Calculated properties

Task: estimate the HSE06 hybrid DFT result for the Si-N pair (Si_Hf–N_i) in monoclinic hafnia (charge +2, spin 1/2, about C1 symmetry, nucleus: O with 1 Si at 1.64 Å and 2 Hf at 2.08 to 2.15 Å, 2.68 Å from the atom with the most spin).
Answer: ¹⁷O A_iso -3.79 MHz, ¹⁷O anisotropic HFCC A_aniso (A∥ = A_iso + 2A_aniso) -2.44 MHz, ¹⁷O nuclear quadrupole coupling e²Qq/h -3.31 MHz, EFG asymmetry (Vxx − Vyy)/Vzz 0.16, spin-up minus spin-down electron count in the atom's Voronoi cell 0.012 electrons and net s-electron spin within the atom's projector augmented-wave sphere 0.001 electrons

Task: estimate the r²SCAN on HSE06 geometries result for the W-H pair (W_Hf–H_i) in HZO [Pc] (polar orthorhombic phase, Hf and Zr in alternate (001) planes, charge 0, spin 1/2, about C1 symmetry, nucleus: O with 1 H at 2.08 Å, 1 W at 2.12 Å, 2 Zr at 2.14 to 2.32 Å and 1 Hf at 2.15 Å, 2.12 Å from the atom with the most spin) (remark: in a test radical the isotropic part was over 25% off the all-electron value).
Answer: ¹⁷O A_iso 0.55 MHz and ¹⁷O anisotropic HFCC A_aniso (A∥ = A_iso + 2A_aniso) -3.60 MHz

Q: What does DD-PBE0 on HSE06 geometries give for the Y-H pair (Y_Al–H_i) in α-aluminum oxide (charge 0, spin 1/2, about C1 symmetry, nucleus: O with 4 Al at 1.87 to 2.01 Å and 1 H at 2.01 Å, 2.01 Å from the atom with the most spin) (remark: this charge is never the stable one)?
A: The ¹⁷O A_iso is -44.3 MHz, the ¹⁷O anisotropic HFCC A_aniso (A∥ = A_iso + 2A_aniso) is -10.0 MHz, the ¹⁷O nuclear quadrupole coupling e²Qq/h is 2.15 MHz and the spin-up minus spin-down electron count in the atom's Voronoi cell is 0.054 electrons.

Task: estimate the HSE06 hybrid DFT result for the Cl-vacancy pair (Cl_O–Va_O) in monoclinic zirconium dioxide (charge 0, spin 1/2, on the O site with 3 Zr at a mean 2.09 Å and the O site with 3 Zr at a mean 2.09 Å, about C1 symmetry, nucleus: O with 4 Zr at 2.11 to 2.29 Å, 2.11 Å from the atom with the most spin).
Answer: ¹⁷O A_iso 0.31 MHz, ¹⁷O anisotropic HFCC A_aniso (A∥ = A_iso + 2A_aniso) -6.82 MHz, ¹⁷O nuclear quadrupole coupling e²Qq/h -0.39 MHz, EFG asymmetry (Vxx − Vyy)/Vzz 0.43, spin-up minus spin-down electron count in the atom's Voronoi cell 0.074 electrons and site-projected net spin of p character (PAW sphere) 0.017 electrons